RuSi (ruthenium monosilicide) (space group Pm-3m), Y impurity, chemical-potential range limited by precipitation of the pure elements or by vacancies forming spontaneously, without other compounds as competing phases by PBEsol on r²SCAN geometries (remark: the same calculation in r2SCAN missed its lab check; may not be converged with the cell's size; this route is in doubt) → activation energy for Ru-vacancy-mediated diffusion at equilibrium under Ru-rich conditions, referenced to the most stable site 7.24 eV, activation energy for Ru-vacancy-mediated diffusion at equilibrium under Si-rich conditions, referenced to the most stable site 4.48 eV